{"compound": "alpha-aluminum oxide", "system": "aluminum-site cerium (Ce_Al), defect charge of +1", "method": "r²SCAN", "on-site force constant of Ce along the softest direction [eV/Å²]": 17.0, "intermediate principal on-site spring constant k_mid of cerium [eV/Å²]": 36.0, "on-site force constant of Ce along the stiffest direction [eV/Å²]": 36.0}